{"formula": "rhombohedral MgCd4S4Te", "sg": "No. 160", "case": "+2.4% uniaxial strain along [0001], other dimensions held", "xc": "HISS", "calculated bandgap energy [eV]": 1.04}
{"formula": "tetragonal CdZnS2", "sg": "No. 115", "case": "+1.6% biaxial strain in the (110) plane", "xc": "DFT-PBEsol", "ΔE vs. the undeformed cell [meV per atom]": 2.143, "⟨σ∥⟩ (tension positive) [GPa]": 1.052}
{"formula": "orthorhombic HfZr3Ti4Ge4", "sg": "No. 38", "case": "-1.2% biaxial strain in the (010) plane", "xc": "DFT (r2SCAN)", "longest Hf bond length in the first coordination shell [angstrom]": 2.809, "strain component in the direction normal to (010) [%]": 0.900}
{"formula": "monoclinic HfZr2NbTe8", "sg": "No. 10", "xc": "HSE06+D3(BJ)", "formation enthalpy [eV per atom]": -0.88}
{"formula": "tetragonal BeCu2GeS4", "sg": "No. 82", "xc": "DFT-PBEsol", "mean atomic volume [Å3/atom]": 16.8}
{"formula": "B1 plutonium monoantimonide", "case": "+2.25% biaxial strain in the (001) plane", "xc": "hybrid DFT (HSE06)", "calculated bandgap energy [eV]": 0.00}
{"formula": "tetragonal CaCrRh2", "sg": "No. 123", "case": "at 6 GPa", "xc": "DFT (LDA)", "magnetization M [μ_B/atom]": 0.00}
{"formula": "tetragonal TiCoAl2", "sg": "No. 123", "xc": "TPSS", "mean atomic volume [Å3/atom]": 13.6}
{"formula": "In2Al4As5Sb", "sg": "P3m1", "case": "-0.5% biaxial strain in the (0001) plane", "xc": "hybrid DFT (HSE06)", "strain component in the direction normal to (0001) [%]": 0.234}
{"formula": "Rb2MnF4", "sg": "I4/mmm", "xc": "DFT-PBEsol", "bulk modulus B0 [GPa]": 44}
{"formula": "trigonal TiNb3S8", "sg": "No. 164", "case": "-2% biaxial strain in the (0001) plane", "xc": "HSE06+D3(BJ)", "calculated bandgap energy [eV]": 0.00}
{"formula": "hexagonal HfZrCu2Ga2", "sg": "No. 187", "xc": "DFT (LDA)", "mean atomic volume [Å3/atom]": 15.5}